rev-vdW-DF2 run on ordered AlAs0.4Sb0.6 (010) surface in Cm, t_film = 8.4 Å finished: calculated smallest direct gap = 1.211 eV
PET-OMat-S (machine-learned potential) run on Sr2AuN in R3m, (11-20) surface, 5.7 Å film finished: surface energy = 0.6 J/m2
DFT (PBEsol) run on Ta2NbVO10 in Amm2, neutral vacant O site (site 4 of 6), 28-atom simulation cell finished: net spin moment of the cell = 2 μB, largest spin moment on one atom = 0.650 μB
PBEsol+DMFT run on CrHfCN in Cm, neutral vacant Cr site, 32-atom simulation cell finished: largest lasting moment of a d shell in the paramagnet = 2.594 μB, largest instantaneous moment of a d shell = 2.953 μB
r2SCAN meta-GGA run on TiPt4Se8Te2 in P3m1, neutral vacant Te site (site 1 of 2), 45-atom supercell, referenced to the pure elements (remark: doubtful: it includes the strain energy of another functional's geometry) finished: formation energy = 1.2 eV
vdW-DF-cx run on Sr2CaTaO6 in P21/c, Y replacing Ca, 1/4 substitution finished: density of states within about 0.4 eV of the Fermi level = 0.891 states/eV per atom
DD-PBE0 run on WAlO4 in C2/m, Sb replacing W, 1/6 substitution (remark: doubtful) finished: net spin moment of the cell = 1 μB
r2SCAN meta-GGA run on RhAgF6 in R-3, Cu substituting for Ag, 1 in 4 finished: density of states within about 0.4 eV of the Fermi level = 0.477 states/eV per atom, spin polarisation near the Fermi level = -81.22 %, net spin moment of the cell = 8 μB, largest spin moment on one atom = 0.916 μB
r2SCAN meta-GGA run on B2 NiMn, Li replacing Mn, 1/16 substitution finished: lattice constant a = 2.911 Å, mean distance from the doped site to its 8 nearest neighbours = 2.534 Å, change in volume per atom = -0.798 %
r2SCAN meta-GGA run on ScIn2CrS6 in R3 finished: lattice constant a = 6.422 Å, lattice constant c = 17.28 Å
HSE12s run on ordered HgSe0.5Te0.5 (110) surface in Pmn21, t_film = 12.0 Å finished: calculated band gap = 1.8 eV
DFT (PBEsol) run on MgPdF4, (010)-oriented film, ~13 Å thick ({110} of the parent tetragonal lattice) finished: work function = 6.3 eV